First-principles data

| formula | symmetry | functional | remark | result |
|---|---|---|---|---|
| Mg2ZnGa8 | P4/mmm | r²SCAN | - | L* 94; a* value 0.00; CIE 1976 b* coordinate -1; C*ab 1 |
| CsFe2PuCl8 | C2 | r²SCAN+U+rVV10 shifted to the HSE06 gap | - | refractive index at 589 nm for light polarized along b 1.69; 589 nm refractive index along an indicatrix axis inclined at 21° to a 1.71; principal refractive index at 589 nm (axis inclined 12° to c) 1.74 |
| YPdSn₃ | Cmmm, orthorhombic | r²SCAN | - | average Bader charge of Y 1.68 e; average Bader charge of Pd -1.09 e; average Bader charge of Sn -0.20 e |
| BaLuAgSe₂S | Cmcm, orthorhombic | r²SCAN+rVV10 | - | density-of-states mass of conduction electrons 0.62 m₀; Nc at 300 K 1.2e+19 cm⁻³; gap to the next-higher conduction band 0.41 eV; hole effective mass 0.64 m₀; effective hole mass for density of states calculations 0.69 m₀; effective density of states in the valence band at 300 K 1.4e+19 cm⁻³ |
| TaPd₅ | Cmmm, orthorhombic | r²SCAN | - | L* 82; a* value 4; CIE 1976 b* coordinate -2; C*ab 4 |
| CaLa₄Se₅ | I4/m, tetragonal | r²SCAN+rVV10 | metallic, and in good metals electrons carry most of the heat | Pugh ratio (K/G) 1.96; longitudinal speed of sound 4.48 km s⁻¹; vt 2.47 km s⁻¹; average speed of sound 2.75 km s⁻¹; θ_Debye 271 K; κ_min 0.57 W/m-K |
| Ca₈MgZn₂ | C2/m, monoclinic | r²SCAN | - | net magnetization 0.0 μ_B/atom |
| Bi₂RuO₆ | C2/m, monoclinic | r²SCAN shifted to the HSE06 gap | - | refractive index at 589 nm for light polarized along b 2.99; principal refractive index at 589 nm (axis inclined 7° to c) 2.87; refractive index at 589 nm for light polarized almost perpendicular to the bc plane 3.30 |
| GaRhTaO₆ | P4₂nm, tetragonal | r²SCAN | - | formation energy relative to the convex hull 79 meV per atom; E_coh 5.73 eV/atom; density ρ 7.72 g/cm^3; DFT+SOC formation energy -2.032 eV/atom |
| MgInF₆ | Fm3̄m, cubic | r²SCAN | - | ε2 at 3 eV excluding the intraband (Drude) term 0.01; ε2 at 5 eV excluding the intraband (Drude) term 0.00 |
| MgPd8Cu2 | C2/m | r²SCAN | - | elastic modulus c11 243 GPa; elastic modulus c12 149 GPa; elastic modulus c13 101 GPa; elastic modulus c22 206 GPa; elastic modulus c23 141 GPa; elastic modulus c33 247 GPa |
| Mg₂PtGa₈ | P4/mmm, tetragonal | r²SCAN | - | Pt 5d PDOS per atom integrated over occupied states 8.9; occupied Pt 5d band center relative to the Fermi level -4.45 eV; Ga 4s PDOS per atom integrated over occupied states 1.2; occupied Ga 4s band center relative to the Fermi level -6.09 eV; Ga 4p PDOS per atom integrated over occupied states 2.2; occupied Ga 4p band center relative to the Fermi level -4.04 eV |
| K3La3US8 | R-3m | HSE06 | - | calculated Eg (direct) 2.48 eV |
| TeSe2 | P1 | r²SCAN+rVV10 | - | formation energy relative to the convex hull 21 meV per atom; E_coh 2.63 eV/atom; density ρ 5.43 g/cm^3; DFT+SOC formation energy 0.008 eV/atom |
| Ni12GaSi3 | P4/mmm | r²SCAN | - | elastic modulus c11 342 GPa; elastic modulus c12 173 GPa; elastic modulus c13 174 GPa; elastic modulus c33 342 GPa; elastic modulus c44 141 GPa; elastic modulus c66 141 GPa |
| NiZrBr₆ | P3̄1m, trigonal | r²SCAN+U+rVV10 | - | formation energy per atom -1.2 eV/atom |
| FeCu6Zn5 | Cmmm | r²SCAN | - | formation energy per atom 0.0 eV/atom |
| Pd2Bi3 | R-3c | r²SCAN+rVV10 | - | unscreened Drude plasma frequency ħω_p 4.49 eV; minimum Drude plasma frequency over polarization directions 4.39 eV; lowest plasmon energy 13.91 eV; LSPR quality factor −ε′/ε″ (λ = 633 nm) 0.97; solar absorptance αs (opaque) 26 %; visible transmittance T_vis at a film thickness of 10 nm 23 % |
| Cu₃NiBr₈ | C2/m, monoclinic | r²SCAN+U+rVV10 | - | shortest Cu–Br bond length 2.43 angstrom; shortest Ni–Br bond length 2.50 angstrom |
| Ti₆CN₃ | P2₁/m, monoclinic | r²SCAN | - | shortest Ti–N bond length 2.02 angstrom; shortest Ti–C bond length 2.16 angstrom |
| Pd₃Zn₂ | P4/mmm, tetragonal | r²SCAN | - | product of resistivity and electron mean free path along the least favourable axis 12.3 ×10⁻¹⁶ Ω m² |
| Fe₂CoPt₂ | C2/m, monoclinic | r²SCAN | - | average Bader charge of Fe 0.69 e; average Bader charge of Co 0.30 e; average Bader charge of Pt -0.84 e |
| LaSc2Mg | P4mm | r²SCAN | - | La 5d PDOS per atom integrated over occupied states 2.7; occupied La 5d band center relative to the Fermi level -1.06 eV; La 4f PDOS per atom integrated over occupied states 0.1; occupied La 4f band center relative to the Fermi level -0.59 eV; Sc 3d PDOS per atom integrated over occupied states 1.8; occupied Sc 3d band center relative to the Fermi level -0.91 eV |
| ScZr₃P₄ | P2/c, monoclinic | r²SCAN | - | compression modulus 132 GPa |